Computed values

Crystal & Symmetry & System & Theory & Result \\
\hline
barium tantalum tin oxide Ba3TaSn2O9 & P4/mmm, #123 & neutral interstitial Ta (Ta_i), periodic cell with 30 atoms & HSE12s & density of states N(E) averaged over approximately E_F ± 0.4 eV 0.058 states/eV per atom \\
TiNiCuAl & F-43m & (110) surface, 10.4 Å film & HSE06 & calculated band gap 0.00 eV \\
lanthanum yttrium oxide La7YO12 & Pm, #6 & - & HSE06 & enthalpy of formation -3.50 eV/atom \\
Mn-Co-Ni compound Mn2Co5Ni & Cmmm, #65 & Zn atom occupying a Mn lattice site (Zn_Mn), on 1 of 8 sublattice sites & r²SCAN & density of states N(E) averaged over approximately E_F ± 0.4 eV 0.896 states/eV per atom; DOS spin polarization near E_F -37.45 %; cell spin magnetic moment 58.6 μB; largest atomic spin magnetic moment 3.268 μB \\
Sc-Ir-Ag compound Sc6IrAg5 & Immm, #71 & neutral Ag on the Sc site (Ag_Sc) (next to 7 Ag, 1 Ir and 6 Sc), 24-atom simulation cell, with respect to the elemental phases & PET-MAD-S 1.6 (machine-learned potential) & defect formation energy 0.85 eV \\
tungsten molybdenum carbide W2Mo5C7 & P-6m2, #187 & Si atom occupying a C lattice site (Si_C) (site 2 of 4), 14.3% Si substitution & HSE06 & density of states N(E) averaged over approximately E_F ± 0.4 eV 0.229 states/eV per atom \\
Ti6N2O & P-31m & (10-10) surface, 8.9 Å film & r²SCAN & E_vac − E_F 3.09 eV \\
lead mercury telluride Pb5HgTe6 & C2/m, #12 & - & PBEsol & enthalpy of formation -0.29 eV/atom \\
ZnAl2SiAs4 & I-42m, #121 & - & rVV10 & hole effective mass (harmonic mean over directions) 0.176 m_e; isotropic shear modulus μ (Hill approximation) 40.07 GPa; E_VRH 99.73 GPa; C11 101.9 GPa; C12 45.70 GPa; C13 47.22 GPa \\
R-Nb2O5 & - & P atom occupying an O lattice site (P_O) (next to 3 Nb), on 1 of 30 sublattice sites & HSE06 & ΔE_sub 6.86 eV \\
InGaAl4P2Sb4 & Cm, #8 & - & optB86b-vdW & hole effective mass (harmonic mean over directions) 0.160 m_e \\
NaLi3C2O6 & P-3m1 & - & evGW0@PBEsol & calculated band gap 6.19 eV \\